| compound | symmetry | system | functional | average κ$_{L}$ at room temperature (BTE, r2SCAN) [W/(m·K)] |
|---|---|---|---|---|
| SrBr2 | Pnma | temperature: 300 | Boltzmann equation in r2SCAN+rVV10 | 0.71 |